Calculated properties

We ran r2SCAN+rVV10 on Y8PtTe4Se3 (space group R-3m) and found that its states at the Fermi level per eV per atom of its element (Y 4d) is 0.58, its states at the Fermi level per eV per atom of its element (Pt 5d) is 0.050, its states at the Fermi level per eV per atom of its element (Te 5s) is 0.004, its states at the Fermi level per eV per atom of its element (Te 5p) is 0.080 and its states at the Fermi level per eV per atom of its element (Se 4p) is 0.039.

We ran r2SCAN meta-GGA on Cu₃Ag₂Al₈ (space group No. 65) and found that its states at the Fermi level per eV per atom of its element (Cu 3d) is 0.052, its states at the Fermi level per eV per atom of its element (Ag 4d) is 0.032 and its states at the Fermi level per eV per atom of its element (Al 3p) is 0.24.